Crystal & Symmetry & Case & Theory & Remark & Result \\
\hline
cubic rocksalt (B1) GaN with 58.3% scandium substitution on the cation sublattice & - & σ = 0, single SQS configuration, Sc₂₈Ga₂₀N₄₈ & GGA-PBEsol & the same calculation in r2SCAN+rVV10 missed its lab check & energy relative to the wurtzite phase 20.1 meV per formula unit \\
monoclinic HfO2 & P21/c & Sn on Hf's site, net spin 1 μB at charge +1 and 0 μB at charge 0 & HSE & from an extrapolated curve; such values missed their lab check & lattice relaxation energy in charge state +1, starting from the relaxed structure of charge state 0 0.90 eV; dimensionless Huang–Rhys coupling constant S for the defect relaxing in charge state +1 from its charge 0 geometry 28 \\
CHCHCCH* → C₂H₂* + CHC* on Mo(110) & - & - & rev-vdW-DF2 & - & C–C separation in the transition state of the bond undergoing scission 1.85 Å; imaginary frequency of the transition state (magnitude, rigid slab) 272 cm⁻¹; Bader charge on the adsorbate in the transition state (net) -2.13 e; zero-point energy correction to the forward activation energy -0.05 eV \\
pair of neutral V and Nb atoms in vacuum & - & most stable electronic state found, plus sign indicates excess positive charge on the Nb side & scalar-relativistic r2SCAN & - & dipole moment μ at an interatomic distance of 0.25 Å 3.37 D; dipole moment μ at an interatomic distance of 0.3 Å 3.26 D; dipole moment μ at an interatomic distance of 0.35 Å 1.49 D; dipole moment μ at an interatomic distance of 0.4 Å 0.49 D; dipole moment μ at an interatomic distance of 0.45 Å -1.19 D; dipole moment μ at an interatomic distance of 0.5 Å -3.67 D \\
Nb & Im-3m & Cd on Nb's site & r²SCAN & the same calculation in PBEsol missed its lab check & relaxation volume 1.9 Å^3; biaxial strain coefficient of the formation energy, (110) plane, tensile strain positive -10 meV/%; ∂E_form/∂ε for [100] uniaxial loading with free lateral relaxation, tensile strain positive -6 meV/% \\
mono-H-terminated Si(111), one H per top-layer Si & - & etch step (*Si)SiF3 → *SiF + SiF2(g) (SiF2 leaving), 1.15 nm² supercell & HSE06-D3(BJ)//r2SCAN+rVV10 & r2SCAN+rVV10 missed its lab check on barriers & activation energy 2.29 eV; barrier for the reverse step, starting from the adsorbed products 0.23 eV; overall energy barrier, desorption included (largest energy rise from any state to any later state) 2.41 eV \\
reduced-density amorphous InGaZnO₄ (ρ = 4.75 g cm⁻³) & - & Ga atom (bonded to 4 O; 3.96 Å from the defect) at an O vacancy (charge +2; the missing O was bonded to 2 In and 1 Ga; nearest metals In at 1.9 Å, In at 2.5 Å, Ga at 2.7 Å, Ga at 3.4 Å and In at 3.8 Å) & HSE06 on r2SCAN geometries & such values missed their lab check; a learned potential made the glass & ⁷¹Ga quadrupolar coupling constant C_Q 14.0 MHz \\
the reaction Al(CH3CH(CH2)CH3)* + H* → Al* + CH3CH(CH3)CH3* on Al-terminated θ-CuAl2(001) & - & - & harmonic transition-state theory on optB88-vdW//rev-vdW-DF2 & the same calculation in rev-vdW-DF2 missed its lab check on barriers; a lower minimum lies just before the saddle & log10(kf/s⁻¹) at 200 °C, per site at unit coverages -1.6; log10(kf/s⁻¹) at 300 °C, per site at unit coverages 0.9; log10(kf/s⁻¹) at 400 °C, per site at unit coverages 2.6 \\
Al(C₂H₅)₃/Al₃Sc(111) with mixed Al/Sc termination & - & - & detailed balance with unit sticking on optB88-vdW//rev-vdW-DF2 & the same calculation in rev-vdW-DF2 missed its lab check on binding energies & log10 of the desorption rate constant in s⁻¹ at 200 °C 2.8; log10 of the desorption rate constant in s⁻¹ at 300 °C 5.5; log10 of the desorption rate constant in s⁻¹ at 400 °C 7.3 \\
As in place of one Sc atom 2.6 Å below the Sc-terminated ScSi(010) surface & - & axes c < a < b & BEEF-vdW on rescaled rev-vdW-DF2 geometries & the same calculation in rev-vdW-DF2 missed its lab check on pure metals & reaction energy of As-for-Sc substitution by AsH₃ gas, with 3/2 H₂(g) and solid Sc as by-products 2.07 eV; E_seg (vs. equivalent site 4.8 Å deep, negative when this site is preferred) -0.19 eV \\
TiO₂ in the anatase structure with Ti-site substitution of 1 Sn per 8 f.u. & - & (101) film at -2% biaxial strain, space group Cm, the ideal anatase cell's axes, single domain at 0 K and fixed strain & DFT-LDA & the same calculation in r2SCAN+rVV10 missed its lab check & orientationally averaged static dielectric constant 36.6; static dielectric constant εs normal to the film plane 53.5; static k-value in the a direction 53.2; static permittivity εb 34.7; static relative permittivity along the c axis 21.9 \\
the reactant complex of the gas-phase ligand exchange SiH3N(CH3)2 + AlH(CH3)2 → SiH4 + Al(N(CH3)2)(CH3)2 & - & singlet & PBE0-D3(BJ)//ωB97X-D3(BJ) & not checked against measurements & enthalpy minus the summed enthalpies of the isolated reactants, all at 298 K -99.4 kJ mol⁻¹ \\
gas-phase reaction HCl + cyclo[CH2SiH2CH2SiH2] → CH3SiH2CH2SiH2Cl & - & second reactant: a molecular model of a carbosilane ring of two Si; surface modeled: a low-k organosilicate & PBE0-D3(BJ)//ωB97X-D3(BJ) & not checked against measurements & singlet TS enthalpy relative to isolated reactants (T = 298 K) 95.0 kJ mol⁻¹ \\
one H atom captured in an O vacancy in a-InSnZnO_x (In:Sn:Zn = 3:1:2) & - & - & DD-PBE0 & a learned potential made the glass; not checked against measurements; in r2SCAN it would probably ionise first at some sites & site-to-site spread (SD) of the lowest single-jump barrier, metal-site H to OH, q = +1 0.57 eV; standard deviation of the minimum single-jump activation energy across sites (H hopping among metals, charge +1) 0.75 eV \\
gas-phase reaction Ti(SiCl3)Cl3 → TiCl3 + SiCl3 & - & - & ωB97M(2)//PBE0-D3(BJ) & not checked against measurements & DH_298 (bond dissociation enthalpy) 179.7 kJ mol⁻¹ \\
surface reaction RhCl(CO)₂(a) → RhCl(CO)(a) + CO(a) on Si-terminated MnP-structured RhSi(011) (axes b < a < c) & - & - & r2SCAN+rVV10//rev-vdW-DF2 & the same calculation in rev-vdW-DF2 missed its lab check; it probably has a faster way to split; DFT didn't follow the whole path & intrinsic activation energy of the surface step, from the adsorbed reactant 0.55 eV; ETS − E(gas-phase reactant) -3.28 eV \\
Si₅₂N₅₆H₁₆ model of Si-rich a-SiN:H with 13% hydrogen content & - & reaction Si-N + HF → Si-F + H-N of one molecule with one Si-N bond, one site selected as typical, initial bond length 1.71 Å, attacked Si linked to 1 H and 3 N, leaving-group N to 3 Si at 115° and 118° to the bond being broken & r2SCAN+rVV10 & barely checked against measurements; the glass is a bond-switching model; probably about 0.2 eV too low, to judge by coupled cluster on molecules; the attacked bond doesn't fully break & reaction barrier measured from the free molecule and the empty glass 0.94 eV; barrier height from the molecule's lowest-energy configuration adjacent to the bond 1.05 eV \\
pair of neutral Rh and In atoms in vacuum & - & lowest-energy electronic solution found, interaction potential in units of the bare nucleus–nucleus Coulomb energy & scalar-relativistic r2SCAN & not checked against measurements & screening function of the repulsive pair potential at 1.4 Å 0.00186; screening function of the repulsive pair potential at 1.5 Å 0.00124; screening function of the repulsive pair potential at 1.6 Å 0.000798; screening function of the repulsive pair potential at 1.8 Å 0.000262; screening function of the repulsive pair potential at 2 Å -4.06e-07; screening function of the repulsive pair potential at 2.2 Å -0.000127 \\
ZrO2 & Pca21 & interstitial C & r²SCAN & - & C–O nearest-neighbour bond length for charge +4 1.29 Å; C–O nearest-neighbour bond length for charge +2 1.30 Å; C–O nearest-neighbour bond length for charge 0 1.30 Å; C–O nearest-neighbour bond length for charge -1 1.37 Å; C–O nearest-neighbour bond length for charge -2 1.40 Å \\
O vacancy with added N near the amorphous Al₂O₃/amorphous InGa₃Zn₂O₈ interface & - & depth in a-InGa₃Zn₂O₈ = 4.9 Å, relative to interface 1 & HISS & one site in one model; a lower structure may be missing; includes a wider rearrangement of the stack; not checked against measurements & nitrogen binding energy (positive when bound, relative to the free atom) for a charge-conserving reaction at q = +2 2.43 eV; N binding energy with EF at the valence band edge of a-InGa₃Zn₂O₈ (free-atom reference, positive = bound) 4.16 eV; binding energy with respect to atomic N (positive = exothermic binding) at EF = EV + Eg/2 of amorphous InGa₃Zn₂O₈ 2.43 eV \\
zinc-blende SiC (3C, F-43m) with 6.25% N substitution on the C sublattice (3.0×10²¹ dopants/cm³) & - & without spin-orbit coupling, periodic arrangement of neutral dopant atoms, undoped bulk r2SCAN cell dimensions & HSE06 on r2SCAN geometries & this method missed its lab check & calculated shift in band-gap energy when the undoped host is given as many electrons, balanced by a uniform positive background charge -0.108 eV; m*_opt (undoped host + jellium, same electron concentration) 0.392 m0; Drude plasma frequency of the pristine host with the same electron concentration and a uniform compensating background 3.26 eV \\
surface reaction CF₃C(O)CC(CF₃)O_ads → CF₂C(O)CC(CF₃)O_ads + F_ads on single-crystal Ir(211) & - & - & harmonic transition-state theory on optB88-vdW//rev-vdW-DF2 & the same calculation in rev-vdW-DF2 missed its lab check on barriers & log10 of the forward rate constant in s⁻¹ at 200 °C 4.5; log10 of the forward rate constant in s⁻¹ at 300 °C 6.0; log10 of the forward rate constant in s⁻¹ at 400 °C 7.0; log10(k_rev/s⁻¹) at 300 °C, per site at unit coverages 1.6 \\
gaseous TiF4(CO) & - & name: carbonyltetrafluorotitanium & ωB97M-V//ωB97X-D3(BJ) & not checked against measurements & vertical electron affinity (VEA) 0.68 eV; adiabatic EA 1.69 eV; VDE of the anion 2.61 eV \\
CHNH₂* → NH₂* + CH* on Pt(111) & - & - & r2SCAN+rVV10//rev-vdW-DF2 & the same calculation in rev-vdW-DF2 missed its lab check & intrinsic activation energy of the surface step, from the adsorbed reactant 1.34 eV \\